First-principles data

| Crystal | Case | Method | Remark | Result |
|---|---|---|---|---|
| acetic acid adsorbed on α-cristobalite SiO2(101) with 4.9 single silanols per nm² | molecularly adsorbed at 0.61 per nm² | r²SCAN+rVV10 | - | shortest hydrogen bond donated by surface O-H groups, H···O distance 1.66 Å; largest change in d(C–O) from the free to the adsorbed molecule -0.042 Å; largest change in d(O–H) from the free to the adsorbed molecule 0.025 Å; largest change in d(C–H) from the free to the adsorbed molecule 0.009 Å |
| EtSH adsorbed on TiN(111), with a full layer of O in the places of the next N, and H on one O in three | coverage 1.08 per nm², intact | r²SCAN+rVV10 | an idealized termination | length of the shortest O-H···S H-bond, measured from the surface H atom to the acceptor 2.21 Å |
| acetylacetone (enol) adsorbed on 4H-SiC(0001), with one OH on each top Si atom | molecularly adsorbed at 1.02 per nm² | r²SCAN+rVV10 | an idealized termination | shortest hydrogen bond donated by surface O-H groups, H···O distance 2.02 Å |
| iPrOH adsorbed on Si(100)-(2×1), with one OH and one H on each dimer, and every OH on the same side of the row | molecularly adsorbed at 0.85 per nm² | r²SCAN+rVV10 | - | shortest hydrogen bond donated by surface O-H groups, H···O distance 1.64 Å; largest change in d(O–H) from the free to the adsorbed molecule 0.015 Å; largest change in d(C–O) from the free to the adsorbed molecule 0.010 Å |
| EtNH2 adsorbed on hydroxylated α-Al2O3(0001), with 15.3 bridging OH per nm² | molecularly adsorbed at 0.73 per nm² | r²SCAN+rVV10 | - | length of the shortest O-H···N H-bond, measured from the surface H atom to the acceptor 1.95 Å; largest change in d(N–H) from the free to the adsorbed molecule 0.010 Å |
| iPrOH adsorbed on AlN(0001), with NH2 on three in four of the top Al atoms and NH3 on the rest | molecularly adsorbed at 1.00 per nm² | r²SCAN+rVV10 | the slab has an unscreened polarization field | shortest O-H···N hydrogen bond length, from adsorbate H to acceptor N 1.89 Å; largest change in d(O–H) from the free to the adsorbed molecule 0.022 Å |
| adsorbed atomic F on GaN(10-10) with all top Ga sites NH2-terminated and all top N sites H-terminated (one per site) | surface coverage 1.01 /nm² | r²SCAN+rVV10 | at best metastable, as a reacted form is lower in r2SCAN+rVV10 | length of the shortest N-H···F H-bond, measured from the surface H atom to the acceptor 1.68 Å |
| HBr adsorbed on hydroxylated anatase TiO2(001), with 4.7 terminal OH per nm² | coverage 0.78 per nm², intact | r²SCAN+rVV10 | the real surface's reconstruction is left out; at best metastable, as a reacted form is lower in r2SCAN+rVV10 | shortest Br-H···O hydrogen bond length, from adsorbate H to acceptor O 1.68 Å; largest change in d(Br–H) from the free to the adsorbed molecule 0.054 Å |